ordered Hf₀.₅Zr₀.₅O₂ (Pc), O interstitial (Oᵢ), polar orthorhombic phase, Hf and Zr in alternate (001) planes, charge -1, spin 1/2, about C1 symmetry, nucleus: O with 1 O at 2.00 Å, 2 Zr at 2.07 to 2.09 Å and 1 Hf at 2.33 Å, part of the defect, 2.0 Å from the atom with the most spin; r²SCAN on HSE06 geometries (remark: this charge is never the stable one); ¹⁷O CQ: -6.07 MHz; N↑ − N↓ in the atom's Voronoi cell: 0.375 electrons
Cu/Cu via interface, fcc (111) on both sides, with 7.5 N atoms/nm² at the interface, listed from the bottom up, close-packed rows parallel, the two leads twinned; LAK + Landauer transport (remark: the same calculation in r2SCAN missed its lab check on sharp joins of pure metals; an idealized interface; a lower structure may exist); resistance-area product: 1.49 fΩ m²; average probability of electron reflection: 62.5 %; Landauer conductance per unit cross-sectional area: 0.4193 ×10¹⁵ S/m²
baddeleyite-type HfO₂, complex formed by F on the O site and H at an interstitial site (F_O–Hᵢ), on the O site with 3 Hf neighbours at a mean 2.08 Å, net spin 1 μB at charge +1 and 0 μB at charge 0, in a metastable form at charge +1; DD-r²SCAN + one-dimensional multiphonon theory with HSE06 coupling (remark: one charge is never the lowest (negative U); one vibration describes it poorly; the host also self-traps holes; such values missed their lab check badly, and real capture can be far faster); hole capture cross-section σp at room temperature via direct multiphonon emission, defect charge q = 0 before capture: 4.8e-18 cm²
Si0.5Ge0.5(100)-(2×1), with one H on each dimer atom, recoil ejection of SiH from the surface, kick 25° from the outward normal at a random open azimuth to the group SiH as a whole, which has 3 Si-Ge bonds to the surface and whose Si lies 1.47 Å below the highest atom, 1.22 nm² cell at 0 K, one trajectory after a recoil of 8.095 eV; r²SCAN molecular dynamics; pull-back force on SiH at 138.88 fs: -0.18 eV/Å; pull-back force on SiH at 178.57 fs: 0.35 eV/Å
bare Ru(0001), C atom (bonded to F and 2 C, and to Ru of the surface; C-F 1.41 Å, C-C 1.44 to 1.47 Å, C-surface Ru 2.14 Å) of intact adsorbed hexafluorobutadiene, coverage 0.99 per nm²; r²SCAN on r²SCAN+rVV10 geometries; Bader atomic charge q(C) in the electronic ground state: 0.39 e; Bader atomic charge q(C) in the core-hole final state, hole charge counted: -0.54 e; adsorbate Bader electron gain in the core-hole state (overstates charge transfer): 0.92
monoclinic Hf₀.₅Zr₀.₅O₂, space group P21/c, stress-free, one quasi-random Hf16Zr16O64 cell; DFT-HSE06; short lattice constant of the pseudocubic cell: 5.138 angstrom; intermediate edge length of the pseudocubic cell: 5.186 angstrom; largest pseudocubic lattice parameter: 5.313 angstrom
reaction Mo((CH3)3CN)2Cl2* → Mo((CH3)3CN)2Cl* + Cl* on Mo(110); rev-vdW-DF2 (remark: this method puts whole depositions too far uphill); reaction energy E_rxn, non-interacting separate adsorbates: -0.16 eV
amorphous mixed oxide of indium, gallium and zinc in the atomic proportions 4:1:1, Zn atom (bonded to 5 O; 3.89 Å from the defect) at interstitial H (charge -1; as H on metal; nearest metals Zn at 1.7 Å, Ga at 1.7 Å, Zn at 2.3 Å, Zn at 2.7 Å and Ga at 3.1 Å); DFT-r2SCAN (remark: such values missed their lab check; a learned potential made the glass; usually not the lowest form at this charge); C_Q(⁶⁷Zn): -21.7 MHz; asymmetry parameter η of the electric field gradient tensor: 0.22
SiC (P6₃mc), 1/3[21̄1̄0](0001) slip, 4H polytype, in the shuffle set, with 2×10²⁰ free holes per cm³; LDA on r²SCAN geometries (remark: not checked against measurements); γus (normal and lateral relaxation): 3710 mJ/m²
a-InGaZnO₄ (6.9 OH/nm²), Cl atom (bonded to Si, and to In of the surface) of intact adsorbed Si2Cl6, coverage 0.86 per nm²; r²SCAN on r²SCAN+rVV10 geometries (remark: one small patch, and a learned potential made the glass; the surface is metastable, as it has a lower form; at best metastable, as a reacted form is lower; a bond of the surface opens); Bader atomic charge q(Cl) in the electronic ground state: -0.72 e; Bader atomic charge q(Cl) in the core-hole final state, hole charge counted: -0.02 e; adsorbate Bader electron gain in the core-hole state (overstates charge transfer): 0.17
gas-phase dissociation SnCl3(StBu)⁺ → SnCl3 + StBu⁺ (rearranged); ωB97M-V//ωB97X-D3(BJ) (remark: not checked against measurements); energy of dissociation at 0 K: 0.05 eV
TiCl₄ adsorbed on hydroxylated hexagonal La₂O₃(0001) with 10.0 OH per nm², coverage 0.83 per nm², intact; RPA@PBEsol//r²SCAN+rVV10 (remark: not checked against measurements; one of several forms of this termination; the surface is metastable, as it has a lower form; a bond of the surface opens); adsorption energy, negative when adsorption is favourable: -3.31 eV
Cu₂O(100) with 5.6 bridging OH/nm² (model of native copper oxide), reaction [C2H5O]* + HfCl4 → Cl* + [C2H5O]HfCl3 at a full inhibitor layer of ethanol (bound by EtOH + OH* → C2H5O* + H2O; 5.6 per nm²), less one molecule per cell,, 1.43 nm² cell, gas at 10 Pa; transition-state theory on r²SCAN+rVV10 (remark: not checked against measurements; from a constrained structure, not a true saddle; with estimated vibrations); Arrhenius activation energy Ea with the adsorbed state as initial state, T = 250 °C: 0.79 eV; log10 of the forward prefactor in s⁻¹ at 250 °C, with the adsorbed state as the initial state: 13.1; lg(k/s⁻¹) for the reaction starting from the adsorbed state, 250 °C: 5.5; log10 of the fraction of impinging molecules that react at 250 °C: -2.2
dissociative electron ionisation of an isolated S₃ molecule into S₂⁺, atomic sulfur and 2 outgoing electrons, parent molecule: trisulfur; r²SCAN-D4//ωB97X-D3(BJ) (remark: not checked against measurements); thermochemical threshold at 0 K: 12.25 eV
bare W(110), reaction [C4H10N]* + MoCl5 → Cl* + [C4H10N]MoCl4* at a full inhibitor layer of butylamine (bound by BuNH2 → C4H10N* + ½ H2; 6.1 per nm²), less one molecule per cell,, 1.48 nm² cell; optB88-vdW//r²SCAN+rVV10 (remark: not checked against measurements); reaction energy with the products still adsorbed, referenced to the separated reactants: -2.62 eV; reaction energy from the separated reactants to the separated products: 0.32 eV
Si(100)-(2×1), with one H on each dimer atom, reaction Si-H* + HfCpCl3 → Si-HfCl3* + CpH (HfCpCl3 = trichloro(cyclopentadienyl)hafnium), 1.18 nm² cell; r²SCAN+rVV10 (remark: not checked against measurements); reaction energy with the products still adsorbed, referenced to the separated reactants: 1.09 eV; reaction energy from the separated reactants to the separated products: 1.54 eV; product desorption energy: 0.45 eV
LaPdSb (P6₃/mmc); DFT-r2SCAN (remark: without dispersion, so weakly bound layers or chains may lie too far apart); a: 4.625 angstrom; lattice constant c: 8.285 angstrom
outward diffusion of C at the Ir(111) surface, 1.7 C atoms/nm², from its most stable site 2.15 to 4.3 Å deep to that up to 2.15 Å deep; RPBE on rescaled rev-vdW-DF2 geometries; overall activation barrier Ea (not ZPE-corrected): 2.21 eV
gaseous TeF6, name: tellurium hexafluoride; ωB97M-V//ωB97X-D3(BJ); E(cation//cation) − E(cation//neutral): -1.14 eV; ΔE for anion relaxation from the neutral equilibrium structure: -1.36 eV
InAs (F4̄3m), shifted (110) antiphase boundary, after sliding sideways from the ideal structure; DFT-r2SCAN (remark: not checked against measurements); fault energy per unit area: 507 mJ/m²
substitutional boron on an titanium site in a-Ti₄₂C₁₇N₄₁, mean over sites; RPBE on r²SCAN geometries (remark: not checked against measurements; a learned potential made the glass; some hops differ from the host atom's; sites were chosen for an easy hop of the host's atom); binding energy of the solute–V_Ti pair at neighbouring sites (positive = bound): 0.37 eV; excess activation energy of vacancy-mediated hopping over Ti's own (hop barrier difference less vacancy binding): 0.40 eV
substitutional N on the O site in amorphous Ga-Zn-O (Ga:Zn = 2:1), at an O site originally bonded to Ga at 1.94 Å, Zn at 1.97 Å, Zn at 1.98 Å, Ga at 2.13 Å, Fermi level at the conduction band minimum, against ½N2 and ½O2; HSE06 (relaxed in HSE06) (remark: a learned potential made the glass; not checked against measurements, and a related check on crystals missed; one site in one model); defect formation energy, q = +1: 6.59 eV; defect formation energy, q = 0: 4.83 eV; defect formation energy, q = -1: 2.74 eV
amorphous mixed oxide of indium, gallium and zinc in the atomic proportions 2:1:1, In atom (bonded to 6 O at 2.05 to 2.32 Å), defect-free, quenched sample 4; r²SCAN with semicore states (remark: such values missed their lab check, which had only other elements; a learned potential made the glass); ¹¹⁵In nuclear quadrupole coupling constant (C_Q): 214 MHz
amorphous SiO₂ with a surface OH density of 4.1 nm⁻², gain peak (mostly the Si-H stretch of SiH3 bonded to O; the 3rd highest in wavenumber of 3 such) in the infrared difference spectrum (after less before, reacting groups only, field normal to the surface, 20 cm-1 line width) of the step O-H* + SiH3(NiPr2) → O-SiH3* + HNiPr2, 1.5 nm² cell; r²SCAN+rVV10 (remark: not checked against measurements; one small patch, and a learned potential made the glass; the product may have lower forms); integrated absorption intensity A gained per cell, as for one IR line of equal height: 6.2 km/mol